Calculated properties

Q: What does HISS give for C interstitial near the nitrided SiO2/4H-SiC interface on the polar faces (5.5 Å into the amorphous SiO2 from interface 1, the Si face, (0001), of 4H-SiC against nitrided SiO2, bonded to 1 O + 1 Si at charge +2, bonded to 1 O + 2 Si at charge -1) (remark: one site in one model; includes a wider rearrangement of the stack; the defect moves or rebonds away from this site; the same calculation in HSE06 missed its lab check)?
A: The (0/-1) charge transition level above the VBM of 4H-SiC is 3.51 eV.